According to DFT-PBE, O<sub>4</sub>SiSn [I4<sub>1</sub>/amd] has a calculated electronic band gap of 1.96 eV.
According to DFT (r2SCAN), Gd<sub>2</sub>O<sub>11</sub>Th<sub>4</sub> [Cm] has an E<sub>f</sub> of -4.01 eV per atom.
According to r2SCAN+rVV10, K<sub>2</sub>O<sub>2</sub> [Cmce] has a crystallographic density D<sub>x</sub> of 2.48 g/cm3 and a cohesive energy per atom of 3.11 eV per atom. In the lab, K2O2 (Cmce) shows a density of 2.4 g/cm³.
According to DFT (r2SCAN), YZrF7 [P21/m] has an E<sub>f</sub> of -4.22 eV per atom.
At the DFT (r2SCAN) level, BaSi<sub>3</sub> [P6<sub>3</sub>/mmc] shows a cell volume per atom of 23.4 Å^3/atom.
According to DFT (r2SCAN), LiMn<sub>2</sub>O<sub>6</sub>Ta [P312] has a calculated electronic band gap of 1.20 eV.
According to DFT (r2SCAN), MgN<sub>6</sub> [Ama2] has a crystallographic density D<sub>x</sub> of 1.29 g/cm3 and an energy above the lowest-energy combination of other phases of 324 meV per atom.
At the r2SCAN+rVV10 level, AuInTe<sub>2</sub> [I-42m] shows an E<sub>f</sub> of -0.28 eV per atom.
At the DFT-PBE level, CrMnTe<sub>2</sub> [P-3m1] shows a largest atomic magnetic moment of 4.01 Bohr magnetons, a magnetic polarization J of 0.11 T, a magnitude of the spin polarisation of the Fermi-level density of states of 77 % and an E(lowest non-FM order) − E(FM) of -24 meV per magnetic atom.
At the DFT (r2SCAN) level, Ni3Fe2GeO8 [R-3m] shows a crystallographic density D<sub>x</sub> of 5.76 g/cm3, an energy above the lowest-energy combination of other phases of 0 meV per atom and a cohesive energy per atom of 5.10 eV per atom.
At the DFT (r2SCAN) level, CsK<sub>2</sub>O<sub>8</sub>P<sub>2</sub>Sc [P-3m1] shows an E<sub>f</sub> of -2.79 eV per atom.
At the r2SCAN+D3 level, Cd<sub>3</sub>GaSbTe<sub>3</sub> [R3m] shows a total magnetic moment per atom of 0.00 μ_B/atom.